Computed values

With PBEsol, we obtain for LuGaO3 (lutetium gallium oxide) [#194] (remark: without LO-TO splitting) a highest Γ-point phonon frequency of 701 1/cm.

Calculations on HgBe3S4 [Pm] (at 4.5 GPa) with HSE06@PBE yield a computed E_gap of 2.8 eV.